crystal; symmetry; system; theory; result
rhombohedral Tl₃(TeO₃)F; R3; -; r2SCAN+rVV10; "density 8.12 g/cm³; energy above competing phases 16 meV/atom; cohesive energy 3.60 eV/atom"
rhombohedral SmPaC₂; R-3m; -; r2SCAN; volume 17.3 Å³ per atom
hexagonal ScPd₂Be₃; P6/mmm; -; PBEsol; "logarithmic mean energy of the phonons that couple 21.7 meV; London penetration depth without defects 45 nm; coherence length without defects 41 nm; spread of the superconducting gap over the Fermi surface 105 %; product of λ and the phonons' mean square energy 631 meV²"
BeCN2; Pc; -; DD-r2SCANH; calculated band gap 3.92 eV
orthorhombic ScNHI; Cmcm; -; r2SCAN+rVV10; volume 19.8 Å³ per atom
hexagonal SrNiSb; P-6m2; compare: mixture; PBEsol against the same mixture; energy in PBEsol above the mixture of its competing phases 31 meV per atom
cubic Ag₃TaTe₄; P-43m; -; r2SCAN+rVV10; volume 32.1 Å³ per atom
eta-TiNi3; P63/mmc; -; r2SCAN; "density 8.17 g/cm³; energy above competing phases -101 meV/atom; cohesive energy 5.13 eV/atom; states at Fermi level 0.17 per eV per atom"
cubic rubidium auride (RbAu); Pm-3m; -; r2SCAN+rVV10, averaged at 300 K; mean hole mass 0.17 mₑ
monoclinic BeV₂O₆; C2; -; DD-r2SCANH; excess of the least direct gap over the band gap by DD-r2SCANH 0.12 eV
monoclinic bismuth niobate (BiNbO₄); P2/c; -; HSE06, of the electrons alone, at long wavelengths; "birefringence 0.251; refractive index 2.410"
AgMoO3; Pm-3m; -; PBEsol; volume 11.6 Å³ per atom
hexagonal ordered K₀.₅Li₁.₅Bi; P6₃/mmc; -; HSE06 with spin-orbit coupling; "band gap by HSE06 with spin-orbit coupling 0.00 eV; topological band gap by HSE06 0.00 eV"
tetragonal ZrPd₂Ge₂; I4/mmm; -; r2SCAN; net moment 0.00 μB per atom
LiGaSeS; Cc; -; a calculation of effective masses (r2SCAN on HSE06's structure, without spin-orbit coupling); "hole mass in the lightest direction 0.44 mₑ; hole mass in the heaviest direction 2.91 mₑ; holes' distance to the next band at their edge 0.23 eV; least vertical distance from the electrons' band to the next, near its edge, in r2SCAN 0.51 eV; holes' least distance to the next band, among the states near their edge 0.15 eV; distance from the electrons' edge to the other spin's 0.00 eV"
tetragonal FeGaAs₂; I-42d; -; r2SCAN; energy of formation -0.11 eV per atom
CaIn; Pm-3m; -; r2SCAN; "reflectance at 555 nm 59 %; transmittance of daylight through a film 10 nm thick 39 %; contrast of the reflectance between polarisations at 555 nm 0 points; ratio of the second-greatest to the greatest of the three principal plasma energies 1"
TaB; Cmcm; -; r2SCAN; energy of formation -0.89 eV per atom
Li2TmTl5; P4/mmm; -; r2SCAN; "density 10.68 g/cm³; energy above competing phases 33 meV/atom; states at Fermi level 0.41 per eV per atom"
Ag3AuI4; P-42m; -; HSE06; calculated least direct gap 1.95 eV
monoclinic NaGaTeS; Cc; -; r2SCAN+rVV10; static permittivity 10.1
triclinic Na₂PdCl₅; P-1; -; r2SCAN; net moment 0.00 μB per atom
monoclinic K₄H₃(OH); Cm; -; rev-vdW-DF2; density 1.67 g/cm³
rhombohedral YGeTe₃; R-3; -; optB86b-vdW; "density 5.46 g/cm³; energy above competing phases 48 meV/atom"